Simulation summary

Crystal; Space group; Method; Result
Ni₂ScGeO₆; P1; r2SCAN+U; "electrons per atom (filled shells, Ni 3d) 8.1; band centre from the valence band top (filled shells, Ni 3d) -3.10 eV; electrons per atom (filled shells, Sc 3d) 1.2; band centre from the valence band top (filled shells, Sc 3d) -3.50 eV; electrons per atom (filled shells, Ge 4s) 0.6; band centre from the valence band top (filled shells, Ge 4s) -7.86 eV"
LaNi₃Pd₂; P6/mmm; r²SCAN; "electrons per atom (filled shells, La 5d) 2.2; band centre from the Fermi level (filled shells, La 5d) -2.88 eV; electrons per atom (filled shells, La 4f) 0.2; band centre from the Fermi level (filled shells, La 4f) -2.15 eV; electrons per atom (filled shells, Ni 3d) 8.8; band centre from the Fermi level (filled shells, Ni 3d) -1.66 eV"
K₂SeF₆; P3̄m1; r²SCAN; "electrons per atom (filled shells, K 3p) 6.0; band centre from the valence band top (filled shells, K 3p) -11.27 eV; electrons per atom (filled shells, Se 4p) 1.7; band centre from the valence band top (filled shells, Se 4p) -6.37 eV; electrons per atom (filled shells, F 2p) 5.5; band centre from the valence band top (filled shells, F 2p) -3.34 eV"
CaICl₂; P1̄; r2SCAN+rVV10; "electrons per atom (filled shells, I 5p) 5.0; band centre from the valence band top (filled shells, I 5p) -1.84 eV; electrons per atom (filled shells, Cl 3p) 5.8; band centre from the valence band top (filled shells, Cl 3p) -3.25 eV"
Fr₃TiTe₃; C2/m; r2SCAN+rVV10; "electrons per atom (filled shells, Ti 3d) 2.8; band centre from the valence band top (filled shells, Ti 3d) -1.73 eV; electrons per atom (filled shells, Te 5s) 1.8; band centre from the valence band top (filled shells, Te 5s) -10.96 eV; electrons per atom (filled shells, Te 5p) 5.0; band centre from the valence band top (filled shells, Te 5p) -2.29 eV"
Cs₄Rb₃TlI₈; R3̄m; r2SCAN+rVV10; "electrons per atom (filled shells, Tl 6p) 0.9; electrons per atom (filled shells, I 5p) 5.7; band centre from the valence band top (filled shells, I 5p) -0.78 eV"
Ba₂Ag₃ZnSb₄; P4̄m2; r2SCAN+rVV10; "electrons per atom (filled shells, Sb 5s) 1.8; band centre from the Fermi level (filled shells, Sb 5s) -9.53 eV; electrons per atom (filled shells, Sb 5p) 4.2; band centre from the Fermi level (filled shells, Sb 5p) -2.92 eV"
Ag₇Al₃; Pm; r²SCAN; "electrons per atom (filled shells, Ag 4d) 9.8; band centre from the Fermi level (filled shells, Ag 4d) -5.33 eV; electrons per atom (filled shells, Al 3p) 2.5; band centre from the Fermi level (filled shells, Al 3p) -3.85 eV"
YRhSn2; Cmcm; r²SCAN; "electrons per atom (filled shells, Sn 5p) 2.7; band centre from the Fermi level (filled shells, Sn 5p) -3.48 eV"
LiLa₃B₂O₈; P3̄m1; r²SCAN; "electrons per atom (filled shells, O 2p) 4.8; band centre from the valence band top (filled shells, O 2p) -2.05 eV"
Nb₂RuSi₂; P4/mbm; r²SCAN; "electrons per atom (filled shells, Nb 4d) 4.3; band centre from the Fermi level (filled shells, Nb 4d) -2.72 eV; electrons per atom (filled shells, Ru 4d) 7.4; band centre from the Fermi level (filled shells, Ru 4d) -2.96 eV; electrons per atom (filled shells, Si 3p) 2.7; band centre from the Fermi level (filled shells, Si 3p) -4.21 eV"
NbCoRhGa; F4̄3m; r²SCAN; "electrons per atom (filled shells, Nb 4d) 4.2; band centre from the Fermi level (filled shells, Nb 4d) -3.17 eV; electrons per atom (filled shells, Co 3d) 7.8; band centre from the Fermi level (filled shells, Co 3d) -2.48 eV; electrons per atom (filled shells, Rh 4d) 8.2; band centre from the Fermi level (filled shells, Rh 4d) -3.49 eV"